K2InCrBr6 (space group P21/c, No. 14) was studied in r2SCAN+U+rVV10, where its nearest-neighbour Cr–Br distance equals 2.54 Å, its nearest-neighbour In–Br distance equals 3.03 Å and its nearest-neighbour K–Br distance equals 3.27 Å.